Simulation summary

* AgYGaSn (Pmmm): vdW-DF3-opt2 (remark: doubtful: it includes the strain energy of another functional's geometry) E_form -0.48 eV per atom
* Sn4Ge3PbSi2 (R3m): rev-vdW-DF2 E_form 0.19 eV per atom
* Ti5Ta (Cmmm): r2SCAN meta-GGA (remark: doubtful: it includes the strain energy of another functional's geometry) E_form 0.14 eV per atom
* MgTa2O6 (magnesium tantalate) (C2/m): HSE06 hybrid DFT E_form -2.89 eV per atom
* HfRh3B (Pm-3m): r2SCAN meta-GGA E_form -0.82 eV per atom
* Ti4WRu3 (I4/mmm): SevenNet-l3i5 (machine-learned potential) E_form -0.60 eV per atom
* Sc2SnGeO7 (Cm): DFT (PBEsol) E_form -2.52 eV per atom
* Rh10ZnCd (I4/mmm): r2SCAN+D3(BJ)-ATM E_form -0.03 eV per atom
* In4BAs5 (R3m): rMS-RPBEl (remark: doubtful: it includes the strain energy of another functional's geometry) E_form 0.02 eV per atom
* CrGa2Se4 (P-3m1): rVV10 E_form -0.48 eV per atom
* Cu2CdSnS2Se2 (C2): PBEsol+D3(BJ) (remark: doubtful: it includes the strain energy of another functional's geometry) E_form -0.37 eV per atom
* WRuCoNi (Pmmm): PET-OMat-S (machine-learned potential) E_form -0.03 eV per atom
* Y3Zr2N4 (P-3m1): OFR2 E_form -1.76 eV per atom
* Ba2ZnWO6 (barium zinc tungstate) (Fm-3m): r2SCAN meta-GGA E_form -2.73 eV per atom
* Cd3PBrI2 (Pm): MS-PBEl E_form -0.49 eV per atom
* BaYZn (P4/mmm): DFT-LDA E_form -0.06 eV per atom
* Cd3Ga2 (P-3m1): DFT (PBEsol) E_form 0.12 eV per atom
* CsAgS (P63/mmc): PBEsol+D3(BJ) E_form -0.85 eV per atom
* TaTi3C2Si2 (Pmm2): optB86b-vdW (remark: doubtful: it includes the strain energy of another functional's geometry) E_form -0.32 eV per atom
* Pb5ZnS5Te (Cm): MS1 (remark: doubtful: it includes the strain energy of another functional's geometry) E_form -0.45 eV per atom
* In2GaAlAs4 (P3m1): DFT-LDA (remark: doubtful: it includes the strain energy of another functional's geometry) E_form -0.26 eV per atom
* Cd6Se3Te2S (P31m): r2SCAN meta-GGA E_form -0.70 eV per atom
* Zr2AuZn (Cmmm): DFT (PBEsol) E_form -0.40 eV per atom
* KIBr (C2/m): HSE06 hybrid DFT E_form -1.28 eV per atom
* NiTaP2 (P63/mmc): HSE06 hybrid DFT E_form -0.79 eV per atom
* TaNbCN (Pmn21): MACE-MPA-0 (machine-learned potential) E_form -0.77 eV per atom
* PbZn3TeSe3 (Pm): r2SCAN+SOC E_form -0.60 eV per atom
* Ca2Zn3Al (Cm): SG4 E_form -0.26 eV per atom
* NaCO3 (R-3c): DFT (PBEsol) E_form -1.38 eV per atom
* MoNbPd4 (Pmmm): DFT (PBEsol) E_form -0.30 eV per atom
* YRu2Ga2C (P4/mmm): optPBE-vdW E_form -0.41 eV per atom
* K3Na3O2S (Cm): MACE-MPA-0 (machine-learned potential) E_form -1.11 eV per atom